First-principles data

Q: What does HSE06 give for IrNi2Sb6(10-10) surface [P-31m] (thickness t = 11.5 Å)?
A: The electronic DOS in a window of about ±0.2 eV centered on the Fermi energy is 0.415 states/eV per atom.

Q: What does PBE0 give for PbSnSSe [R3m]?
A: The calculated maximum bandgap in the neighbourhood of the Fermi energy is 0.623 eV and the calculated energy gap between occupied and unoccupied states is 0.623 eV.